Formula, Symmetry, Functional, Bulk modulus K [GPa], measured
Ni2GaAl2, P-3m1, r2SCAN meta-GGA, 147, -
HoP5, P21/m, r2SCAN meta-GGA, 72, -
trigonal Cu2LaSrSi2, P-3m1, r2SCAN meta-GGA, 72, -
trigonal Zr2InBa3O9, P-3m1, r2SCAN meta-GGA, 140, -
tetragonal Nb2SrAs2, I4/mmm, r2SCAN meta-GGA, 84, -
Sr2AuAl6Si4, R-3m, r2SCAN meta-GGA, 71, -
ilmenite-type NaNbO3, R-3, r2SCAN meta-GGA, 87, NaNbO3 (Pbcm): bulk modulus = 157.5 GPa (298 K)
Ba2BeAs2, Ibam, r2SCAN+rVV10, 42, -